First-principles data

According to rev-vdW-DF2, Sb_Rh in the outermost atomic layer of Rh(111) has a height of Sb above the clean surface's top atoms of 0.33 Å, a displacement of Sb from the lattice site of 0.33 Å, a distance from Sb to the nearest Rh of 2.75 Å, a Bader charge of Sb of 0.47 e and a largest displacement of a host atom of 0.04 Å.
At the r2SCAN level, an Os atom occupying a Ga lattice site (Os_Ga) in α-GaN (total spin moment of 1 μB in the +2 charge state and 0 μB in the +1 charge state) (remark: such values missed their lab check) shows an emission width at 0 K (electron capture at charge +2) of 0.38 eV.
According to r2SCAN, wurtzite GaN with Mg on 16.7% of the cation sites and Si on 16.7% of the cation sites ((0001) film at 0% biaxial strain, one quasi-random Ga32Mg8Si8N48 cell) (remark: the same calculation in r2SCAN+rVV10 missed its lab check) has an optical permittivity perpendicular to c of 5.01 and an optical permittivity along c of 5.17.
At the B3LYP-D4/C-PCM level, the first transition state for Si-O bond cleavage by HF with H3O⁺ in the SiO2 cluster model Si(OSiH3)F2-OSiH3 in water (3 further explicit waters, etchant at 1 mol/L, its parts already together, associative path; at this point: Si-F forms and H transfer) shows a Si-O distance (bond to the leaving group) of 1.623 Å, a magnitude of the imaginary frequency of 102 cm-1, a Si-F distance (forming bond) of 2.032 Å and an angle between the forming bond and the bond to the leaving group of 86 degrees.
According to PBE0-D3(BJ), the gas-phase reaction Li(iPr-amd) → Li + iPr-amd (iPr-amd: N,N'-diisopropylacetamidinato) has a Li-N distance to the leaving ligand in the reactant of 1.873 Å, a total Wiberg-Mayer bond order to the leaving ligand of 0.33, a Bader charge on the leaving ligand in the reactant of -0.91 e and an electronic dissociation energy to unrelaxed fragments of 383 kJ/mol.
According to rev-vdW-DF2, the reaction MoF* + H* → Mo* + HF* on Mo/N-terminated β-Mo2N(001) (remark: the saddle is only one stage's, and another may be higher; DFT didn't follow the whole path) has a Mo-F distance in the transition state (breaking bond) of 3.84 Å, a F-H distance in the transition state (forming bond) of 0.96 Å, a magnitude of the transition state's imaginary frequency (rigid slab) of 47 cm-1, a net Bader charge on the adsorbate in the transition state of -0.12 e and a zero-point correction to the forward barrier of 0.11 eV.
According to transition-state theory on r²SCAN+rVV10, one Ar atom in non-crystalline Si2N2O (passing through a ring of 5 Si, 4 N and 1 O at one periodic cell's bottleneck, centred 1.82 Å from the nearest atom of the undisturbed structure, closest contact 2.37 Å between Ar of the gas and O of the glass) (remark: not checked against measurements; a learned potential made the glass; uncertain by an order of magnitude or more; a real film may be far more permeable) has a log10 of the permeability in mol/(m s Pa) (that cell's, dilute gas, 25 °C) of -109.1, a log10 of the permeability in mol/(m s Pa) (that cell's, dilute gas, 200 °C) of -74.1, a log10 of the permeability in mol/(m s Pa) (that cell's, dilute gas, 400 °C) of -56.4 and a log10 of the permeability in mol/(m s Pa) (that cell's, dilute gas, 900 °C) of -38.6.
According to r²SCAN ΔSCF, a C–C defect pair (C_O–C_O) in c-In2O3 (charge +2, atom: O with 4 In at 2.10 to 2.28 Å, 3.3 Å from the defect) (remark: such values missed their lab check) has a core-level O 1s binding-energy shift (relative to the perfect crystal) of 1.09 eV, an initial-state part of the O 1s shift (relative to the perfect crystal) of 1.14 eV and a final-state (screening) part of the O 1s shift (relative to the perfect crystal) of -0.05 eV.
According to r²SCAN+rVV10, platinum cluster containing 6 atoms, supported on iridium(111) (most stable isomer not lying flat on the surface) has a shortest Pt-Pt distance within the cluster of 2.55 Å, a shortest distance to a surface Ir atom of 2.53 Å, a net Bader charge on the cluster of -0.60 e, a net Hirshfeld spin moment on the cluster of 0.0 μB and an adhesion energy against the free cluster frozen in this shape (positive if bound) of 15.03 eV.
At the r²SCAN+rVV10 level, Hf on Mo's site beside a vacancy of S in free-standing monolayer 2H-MoS2 (remark: a lower bound, as the guest's own compounds aren't counted; not checked against measurements) shows a formation energy when neutral (Mo-rich, with Hf from hcp Hf) of 0.94 eV and a formation energy when neutral (S-rich, with Hf from hcp Hf) of -0.45 eV.
At the PBE0-D3(BJ) on r²SCAN+rVV10 geometries level, the reaction B-N + H2O → B-OH + H-N of one molecule with one B-N bond in amorphous SiBCN containing 8 atomic percent hydrogen (modeled as Si28B24N54C8H10) (reaction at one typical bond 1.51 Å long, with 2 N and 1 C around the attacked boron and 1 B and 2 Si around the outgoing nitrogen, whose remaining bonds lie 124° and 140° from the reacting bond) (remark: the same calculation in r2SCAN+rVV10 missed its lab check on reaction energies; the glass is a bond-switching model; this glass's gap and easiest reactions may be those of defects) shows a reaction energy (from the free gas and the empty glass, negative if favourable) of -0.62 eV.
According to RPBE on r²SCAN geometries, Fe migration by the interstitial mechanism in NiSi (Pnma) (axes b < a < c) (remark: not checked against measurements) has a migration barrier (along [010]) of 2.37 eV, a migration barrier (within the (100) plane) of 2.53 eV, a migration barrier (in all three dimensions) of 2.93 eV, a solution energy at the highest saddle (against bulk Fe) of 3.14 eV, an energy of the true interstitial above the lowest form, where it takes a host atom's site of 0.82 eV and a migration barrier as a true interstitial, never resting on a host atom's site of 2.11 eV.
At the PBE0-D3(BJ)//ωB97X-D3(BJ) level, the appearance of Cl⁺ from gaseous BCl2(OH2) under electron impact (co-products: BCl(OH2) + 2 e⁻) (remark: not checked against measurements; a ligand is only loosely held, with no true bond) shows a thermochemical threshold energy at 0 K of 16.98 eV.
According to r2SCAN, 4H-SiC:Al (P63mc, [Al] = 1.0×10²¹ cm⁻³, 2.08% of Si sites) (dopants: neutral and periodic, site: hexagonal, neighbors: 4 C, lattice: undoped r2SCAN, site symmetry: 3m, SOC: off) (remark: the same calculation in HSE06 missed its lab check; another form is close in energy, and other methods may prefer it) has an optical effective mass along c (undoped host with as many holes in rigid bands) of 1.02 m_e and an optical effective mass perpendicular to c (undoped host with as many holes in rigid bands) of 1.11 m_e.
At the r²SCAN ΔSCF on HSE06 geometries level, an O atom (bonded to 2 Si at 1.61 to 1.62 Å with an angle of 139°; 3.8 Å from the defect's centre; 3.0 Å into the amorphous SiO2 from the interface) at a Si dangling bond (backed by three Si, a centre of the Pb family) with added Cl (charge 0; 0.2 Å into the Si from the interface) in a stack of SiO2 on Si(001) (model 3) (remark: atoms' shifts narrowly missed their lab check; one small model of the interface) shows a core-level O 1s binding-energy shift (relative to the same atom without the defect) of -0.11 eV.
According to rev-vdW-DF2 on r²SCAN+rVV10 geometries, the reaction Sr-O + H2O → Sr-OH + H-O of one molecule with one Sr-O bond in non-crystalline SrTiO3 (one scissile bond of 2.76 Å picked for a low-energy TS, attacked Sr centre bearing 7 O, departing O bearing 2 Ti and 2 Sr at 93°, 95° and 135° to the scissile bond) (remark: not checked against measurements; a learned potential made the glass; other bonds change too; the search is unsure in glasses with a metal) has an energy of the molecule beside the bond before it reacts (relative to the free gas and the empty glass) of -0.80 eV.
At the optB88-vdW//rev-vdW-DF2 level, NiCp(NO) adsorbed on Ni-terminated δ-Ni2Si(100) (axes b < a < c) (remark: the same calculation in rev-vdW-DF2 missed its lab check) shows an adsorption energy (negative if bound) of -2.87 eV and a formation energy (against Ni(s), CH4(g), NH3(g), H2O(g) and H2(g)) of 6.26 eV.
At the ωB97M-V//r²SCAN+rVV10 level, the reaction O-H* + HfCp2Me2 → O-Hf(C5H5)Me2* + CpH (HfCp2Me2 = bis(cyclopentadienyl)dimethylhafnium) on β-phase Si3N4(0001) covered by 6.0 OH and 6.0 NH per nm² (A = 1.50 nm² per cell) (remark: not checked against measurements; the slab has a lower form) shows a reaction energy (from the separated reactants to the adsorbed products) of -0.76 eV, a reaction energy (from the separated reactants to the separated products) of -0.38 eV and a desorption energy of the gaseous product of 0.38 eV.
At the B2GP-PLYP-D3(BJ)//ωB97X-D3(BJ) level, gaseous MoCl5(SMe2) (name: pentachloro(dimethyl sulfide)molybdenum) (remark: not checked against measurements) shows a vertical ionization energy of 8.18 eV, a vertical electron affinity of 3.37 eV, an adiabatic electron affinity of 3.67 eV and an anion vertical detachment energy of 3.77 eV.
According to r2SCAN, an O atom (bonded to 2 In and 2 Zn; 3.31 Å from the defect) at an O vacancy (charge +2; the missing O was bonded to 1 In and 3 Zn; nearest metals Zn at 2.0 Å, Zn at 2.2 Å, Zn at 2.5 Å, In at 2.6 Å and Zn at 3.4 Å) in amorphous indium zinc oxide with an atomic In:Zn ratio of 1:1 (remark: not checked against measurements; a learned potential made the glass; without the cell's charged background, about 0.2 eV higher per unit of positive charge; with the core hole its sign may differ) has an initial-state O 1s binding-energy shift (relative to its element's mean in the defect-free film) of -0.01 eV and an initial-state O 1s binding-energy shift (relative to the same atom without the defect) of -0.16 eV.
According to RPBE//rev-vdW-DF2, the reaction MoF6(g) + 3/2 CH3OH(g) → Mo(s) + 3/2 CO(g) + 6 HF(g) (remark: this method missed its lab check, putting depositions too far uphill) has an electronic reaction energy of 3.28 eV, a reaction free energy with each gas at 1 bar (200 °C) of -0.36 eV, a reaction free energy with each gas at 1 bar (300 °C) of -1.05 eV and a reaction free energy with each gas at 1 bar (400 °C) of -1.75 eV.
At the optB88-vdW//r²SCAN+rVV10 level, the reaction [C2H5O]* + Hf(NEtMe)4 → NEtMe* + [C2H5O]Hf(NEtMe)3 (Hf(NEtMe)4 = tetrakis(ethylmethylamido)hafnium) at a full inhibitor layer of ethanol (bound by EtOH → C2H5O* + ½ H2; 5.7 per nm²), less one molecule per cell, on bare Ru(0001) (1.57 nm² cell) (remark: not checked against measurements; the separated products may be too high) shows a reaction energy (from the separated reactants to the separated products) of 0.60 eV.
At the transition-state theory on ωB97M-V//r²SCAN+rVV10 level, the reaction O-H* + HfCl4 → O-HfCl3* + HCl at a full inhibitor layer of butanethiol (bound by BuSH + OH* → C4H9S* + H2O; 3.3 per nm²), less one molecule per cell, on non-crystalline HfO2 with 6.7 surface OH groups per square nanometer (at a gas pressure of 10 Pa, in a 1.19 nm² simulation cell) (remark: not checked against measurements; an unconfirmed saddle; one patch of a glass that a learned potential made; the separated products may be too high; with estimated vibrations) shows a log10 of the net rate per site in s⁻¹, ignoring competing reactions (150 °C) of 2.4, a log10 of the net rate per site in s⁻¹, ignoring competing reactions (250 °C) of 3.9 and a log10 of the net rate per site in s⁻¹, ignoring competing reactions (350 °C) of 4.1.
According to HISS, an undercoordinated Si atom with three C neighbours near the interface of 4H-SiC/SiO2 on the polar faces of the 4H-SiC (0.8 Å into the 4H-SiC from interface 1, the Si face, (0001), of 4H-SiC against SiO2, total charge -1, reaction: Si-H + H in a bond of the channel → bare Si + H2) (remark: one path at one site in one model; the bonds that change differ from those named; an end point may not be fully relaxed; the path dips below its end; the same calculation in HSE06 missed its lab check) has an energy of the final state relative to the neutral dangling bond alone, H2 in the gas and an electron at the conduction edge of 4H-SiC of -0.08 eV.
According to HISS, an O vacancy near the interface of orthorhombic Hf0.5Zr0.5O2(100) on amorphous SiO2 (2.1 Å into the amorphous SiO2 from interface 2, at a site bonded to 2 Si) (remark: one site in one model; a metastable level in HSE06; the same calculation in HSE06 missed its lab check) has a transition level above valence band of orthorhombic Hf0.5Zr0.5O2 (+1/0) of 1.13 eV.
At the HSE06 on r²SCAN geometries level, a Zn atom (bonded to 5 O; 2.26 Å from the defect) at interstitial H (charge +1; as a hydroxyl; nearest metals Zn at 2.3 Å, Zn at 2.4 Å, Ga at 2.5 Å, In at 2.9 Å and In at 2.9 Å) in In-Ga-Zn oxide (amorphous, 2:1:3 metal atomic ratio) (remark: such values missed their lab check; a learned potential made the glass) shows a quadrupole coupling C_Q of ⁶⁷Zn of 22.7 MHz.
At the r2SCAN level, a Zn atom (neighbours O at 2.05, 2.11, 2.18, 2.23 and 2.26 Å; H at 1.80 Å; nearest metal Zn at 2.86 Å; 1.77 Å from the defect) at an O vacancy holding one H (charge +1; as H on metal; the missing O was bonded to 2 In and 2 Zn; nearest metals Zn at 1.8 Å, In at 2.1 Å, In at 2.5 Å, Zn at 2.6 Å and In at 3.1 Å) in In-Ga-Zn oxide (amorphous, 3:1:2 metal atomic ratio) (remark: not checked against measurements; a learned potential made the glass; without the cell's charged background, about 0.2 eV higher per unit of positive charge; with the core hole its sign may differ) shows an initial-state Zn 1s binding-energy shift (relative to its element's mean in the defect-free film) of 0.51 eV and an initial-state Zn 1s binding-energy shift (relative to the same atom without the defect) of 0.36 eV.
At the ωB97M-V//ωB97X-D3(BJ) level, the gas-phase dissociation BH3(OMe2)⁺ → BH3⁺ + Me2O (remark: not checked against measurements) shows a dissociation energy at 0 K of 3.74 eV.
According to scalar-relativistic MP2, the Sc + Lu system (two neutral atoms in free space) (energies in the center-of-mass system, collision at zero impact parameter, lowest state found) (remark: not checked against measurements; far from CCSD(T), as second order isn't enough) has a distance of closest approach (at 10 eV) of 1.581 Å and a distance of closest approach (at 30 eV) of 1.329 Å.
At the LDA level, polar orthorhombic HfO2 with Ce substituting for 6.25% of the cations ((111) film with εxx = εyy = 0% in the film plane, one Hf30Ce2O64 SQS supercell, homogeneous reversal via space group Pbcm, O atoms traversing the cation planes) (remark: not checked against measurements) shows a switching barrier of 165.4 meV per formula unit, an energy of the reversed state relative to the start, with the dopants left in place of -0.1 meV per formula unit and a spontaneous polarization (half the charge switched along c) of 69.1 μC/cm².
According to rev-vdW-DF2, O–P bond cleavage in adsorbed PO, leaving O* and P*, on θ-CuAl2(001) with Al termination (remark: the surface itself rearranges) has a O-P distance in the transition state (breaking bond) of 2.20 Å, a magnitude of the transition state's imaginary frequency (rigid slab) of 238 cm-1, a net Bader charge on the adsorbate in the transition state of -2.66 e and a zero-point correction to the forward barrier of -0.04 eV.
According to PBEsol ΔSCF on r²SCAN+rVV10 geometries, a Si atom (bonded to 2 C and 2 Cl) of intact adsorbed SiMe2Cl2 on clean (110) surface of RuAl (surface concentration Γ = 1.00 nm⁻²) (remark: its lab check passed, but had no case like this; at best metastable, as a reacted form is lower) has a core-level Si 2p3/2 binding energy (from the Fermi level, calibrated to one measured line) of 102.19 eV.